1. hexagonal AlNaAsH (space group No. 186), under an applied pressure of 6 GPa: HLE16 average high-frequency dielectric constant 5.435, static refractive index n(0) averaged over directions 2.331, refractive index difference ne − no -0.473
2. Ta8Co3C (space group P422): LDA D(E) averaged from about 0.4 eV below to about 0.4 eV above EF 0.852 states/eV per atom
3. YAu2Ge2 (space group I4/mmm), at 6 GPa: HSE06 average volume per atom 18.7 A^3/atom
4. tetragonal PdCaSi (space group No. 129): HSE06 D(E) averaged from about 0.2 eV below to about 0.2 eV above EF 0.450 states/eV per atom